Cu5Sn6Sb2 in R-3m, No. 166 was studied in r2SCAN+rVV10, where its net magnetic moment μ equals 0.00 μB per atom.

Within r2SCAN+rVV10, KGaOS in Cmcm, No. 63 is found to have a shear elastic modulus of 31 GPa and a tensile modulus of 75 GPa.

CsHf6Te2Se2 in P4mm, No. 99 was studied in r2SCAN+rVV10, where its calculated energy gap equals 0.00 eV.

The (001) face of MoGaAl in Amm2, No. 38 was studied in DFT (r2SCAN), where its r2SCAN E_ads(H2, molecular) equals -0.68 eV.

Nb5AlSb2 in I4/mcm was studied in DFT (r2SCAN), where its B0 equals 171 GPa.

Mg3Be2Mo2N6 in P-3m1 was studied in DFT (r2SCAN), where its formation energy per atom equals -1.12 eV atom⁻¹.

Ni2CuAl in I4/mmm, No. 139 was studied in derived from r2SCAN, and from the RPA on the lowest face (on RPBE's orbitals, with r2SCAN's relaxation), where its shear modulus–atomic spacing product normalised to the RPA surface energy γ_RPA equals 8.5.

Within DFT (r2SCAN), MgAlB6 in Cmce, No. 64 is found to have a net magnetic moment μ of 0.00 μB per atom.

Within HSE06+D3, GeSi8C9 in P3m1, No. 156 is found to have a calculated energy gap of 2.88 eV.

Within r2SCAN+D4, beta-As2Te3 in R-3m is found to have a shear elastic modulus of 21 GPa and a tensile modulus of 51 GPa.

orthorhombic TlBr was studied in r2SCAN+rVV10, where its formation energy per atom equals -0.94 eV atom⁻¹. Experimentally, TlBr (Pm-3m) has a formation enthalpy of -172.7 kJ/mol (298 K).

Within DFT (r2SCAN), the (0001) surface of PbCd7Cl12F6 in P312 is found to have an E_vac − E_VBM (semilocal DFT) of 8.42 eV and an electron affinity at the semilocal level of 6.28 eV.

Within DFT (r2SCAN), ordered Hf0.5Zr0.5O2 in Pmma, No. 51 is found to have a net magnetic moment μ of 0.00 μB per atom.

Within DFT (r2SCAN), the (11-2) face of Al39AsP40 in Cm, No. 8 is found to have a surface formation energy of 0.89 J m⁻².

Within DFT (r2SCAN), a dilute O impurity in Y2Hf2N3 in R-3m, No. 166 is found to have a ΔH_sol(O on N site) of -6.62 eV, a solution energy of O on the N site at saturation of -0.02 eV and a misfit volume of substitutional oxygen on the nitrogen sublattice of -2.3 Å3.

Within DFT (r2SCAN), a neutral N vacancy in CaGd5Y2N8 in I4/mmm is found to have a total magnetic moment change ΔM upon vacancy formation of 2.99 μ_B.

Within hybrid DFT (HSE06), EuGe16Te31 in P1 is found to have a calculated energy gap of 0.71 eV.

Within DFT (r2SCAN), SrTm2O4 in Cmcm, No. 63 (remark: 4f moments left out) is found to have a net magnetic moment μ of 0.00 μB per atom.

Within DFT (r2SCAN), the (331) face of half-Heusler MgNiSb (spin-unpolarized) is found to have a surface formation energy of 1.13 J m⁻².

Hf2BO in R-3m, No. 166 was studied in DFT (r2SCAN), where its formation energy per atom equals -1.72 eV atom⁻¹.

Ba16GaZr3O24 in P1, No. 1 was studied in r2SCAN0, where its ρ_calc equals 6.13 g/cm³ and its formation energy with respect to competing phases equals 82 meV atom⁻¹.

EuB2O4 in Pccn, No. 56 was studied in DFT (r2SCAN), where its ρ_calc equals 4.94 g/cm³, its formation energy with respect to competing phases equals 11 meV atom⁻¹ and its atomisation energy per atom equals 6.57 eV atom⁻¹. Measurements on EuB2O4 (Pbcn) find a density of 4.61 g/cm³.

A neutral O vacancy in GeAs2O7 in P21 was studied in r2SCAN with the RPA's correction, where its RPA-corrected E_f(V_O) equals 2.26 eV.

Within DFT (r2SCAN), the (001) face of CsBaPtAu in Pmmn, No. 59 is found to have an ionization energy of 1.52 eV.